Computed values

With HSE06 on r2SCAN geometries, we obtain for the nearest metal to an H on metal at interstitial H (charge -1) in amorphous InGaZnO4 of low density (5.24 g/cm³) (remark: such values missed their lab check; a learned potential made the glass; some sites aren't minima in HSE06; some sites include a lasting rearrangement of the glass; most sites probably have a lower form) an absolute ⁶⁷Zn C_Q (mean of 12 sites where that metal is Zn) of 21.8 MHz, a min abs(C_Q) of ⁶⁷Zn over 12 sites where the atom is Zn of 9.2 MHz, an unsigned ⁶⁷Zn QCC (C_Q), max. over 12 Zn sites of 38.9 MHz and a 1σ spread in the magnitude of C_Q(⁶⁷Zn) across 12 Zn sites of 9.2 MHz.